| Compound | Case | Functional | Remark | In 3d binding energy relative to the average for indium in the defect-free film [eV] |
|---|---|---|---|---|
| InGaZnO4 in a low-density amorphous state at 4.75 g/cm³ | In atom (with a share of the trapped electrons; neighbours O at 2.11, 2.13 and 2.21 Å; nearest metal Zn at 2.53 Å; 1.99 Å from the defect) at an O vacancy (charge 0; the missing O was bonded to 1 In and 2 Zn; nearest metals In at 2.0 Å, Zn at 2.2 Å, Zn at 2.6 Å, Ga at 3.1 Å and Ga at 3.3 Å) | LAK ΔSCF on r²SCAN geometries | not checked against measurements; a learned potential made the glass; includes a lasting rearrangement of the glass | -0.33 |